Calculated properties

compound  symmetry  method  remark  result
rhombohedral Pd1 Ru2 Sc4 Zn1  R-3m  r²SCAN  -  mean Bader charge (Sc) 1.51 e; mean Bader charge (Ru) -1.85 e; mean Bader charge (Pd) -1.50 e; mean Bader charge (Zn) -0.82 e
monoclinic In1 Sb2 Se1  Cm  HSE  -  calculated band gap 0.00 eV
Sr4NF5  Immm  r²SCAN  -  volume 18.3 Å³/atom
monoclinic Pu2 Rb2 S6 Ti1  C2/m  r2SCAN+rVV10  -  magnetisation 0.38 T
monoclinic As1 Ca2 Cr1 O6  P2_1/m  r2SCAN+U  -  electrons per atom (filled shells, Cr 3d) 4.1; band centre from the valence band top (filled shells, Cr 3d) -2.39 eV; electrons per atom (filled shells, As 4s) 0.6; band centre from the valence band top (filled shells, As 4s) -10.47 eV; electrons per atom (filled shells, As 4p) 1.2; band centre from the valence band top (filled shells, As 4p) -6.63 eV
BaAg2InTe4  I-42m  r2SCAN+rVV10  -  nearest neighbours (In–Te) 2.80 Å; nearest neighbours (Ag–Te) 2.83 Å; nearest neighbours (Ba–Te) 3.56 Å
hexagonal Cr1 P1  P6_3/mmc  r²SCAN  -  states at the Fermi level per eV per atom of its element (Cr 3d) 0.62; states at the Fermi level per eV per atom of its element (P 3p) 0.17
MnCu5  Cmmm  r²SCAN  -  reflectance (450 nm) 53 %; reflectance (550 nm) 52 %; reflectance (633 nm) 57 %; reflectance (650 nm) 60 %
tetragonal Ba1 Co1 Cu1 La1 O5  P4mm  r2SCAN+U  -  bulk modulus 129 GPa
MgMnTaO6  P42nm  HSE  -  calculated band gap 0.12 eV
orthorhombic C1 Cr2 Si1 Y1  Cmcm  r²SCAN  -  mean Bader charge (Y) 1.82 e; mean Bader charge (Cr) 0.60 e; mean Bader charge (Si) -1.33 e; mean Bader charge (C) -1.69 e
tetragonal Fe1 V3  P4/mmm  r²SCAN  -  permittivity at 633 nm (ε1) -1.4; permittivity at 633 nm (ε2) 26
La2PtAu  Pmc21  r²SCAN  -  states at the Fermi level per eV per atom of its element (La 5d) 1.09; states at the Fermi level per eV per atom of its element (La 4f) 0.11; states at the Fermi level per eV per atom of its element (Pt 5d) 0.13; states at the Fermi level per eV per atom of its element (Au 5d) 0.055
orthorhombic Ga6 Sc5 Zr1  Cmmm  r²SCAN  -  interband ε2 (3 eV) 17; interband ε2 (5 eV) 7.8
orthorhombic Au1 Sc2 Zn3  Pmm2  r²SCAN  -  permittivity at 633 nm (ε1) -6.2; permittivity at 633 nm (ε2) 14
Tb(CH3ON)2(HCO2)3  C2  r²SCAN  4f levels left out  energy above hull 122 meV/atom; density 2.57 g/cm³